r²SCAN run on MoO7Te2 [P2_1/c] finished: Vzz(Mo) = 12.1 ×10²¹ V/m², asymmetry parameter η of the Mo EFG tensor = 0.47, magnitude of the Mo quadrupole coupling constant = 6.41 MHz, highest NQR transition frequency for Mo = 1.85 MHz